According to PBE+D3(BJ), a two-dimensional structure of TaWS4 [Cm, monoclinic] (1 ML) has a cleavage energy E_cl of 0.6 J/m^2.

At the PBE level, ScInAlN3 [Imm2, orthorhombic] shows a calculated electronic band gap of 1.9 eV.

According to r2SCAN, a Ga dopant on a Ge site (Ga_{Ge}) (next to 1 Ge and 3 Si) in Ge3Si [R3m, rhombohedral] (1 of 21 replaced) has a unit cell dimension a of 3.958 angstrom, a c of 19.51 angstrom, a doped-site bond distance d_avg, averaged over the 4 nearest neighbours of 2.412 angstrom and a relative change in mean atomic volume of 0.128 %.

At the PBEsol level, the (11-20) 2H-ScCuO2 surface (4.8 Å thin film) shows an average nearest-neighbor distance of 1.865 angstrom, a z_max − z_min of the slab's atomic positions of 3.067 angstrom and a minimum interatomic distance of 1.809 angstrom.

At the BLYP level, ThSi2-type BaGe2 [I41/amd] shows a density of states within about 0.2 eV of the Fermi energy of 0.387 states/eV per atom.

According to PBEsol, Co2PdNi [Pmmm, orthorhombic] has a minimum optical phonon frequency ω_min at the Γ point (imaginary modes negative) of 127.8 1/cm.

At the r2SCAN level, TiSiO4 [C2/m] shows a minimum interatomic distance of 1.769 angstrom.

According to PBE, a (110) slab of MoCoSi (about 8 Å thick, orientation given in the ordered crystal's axes, with platinum in place of the outermost cobalt) has a magnetization M of 0.2 μB per atom.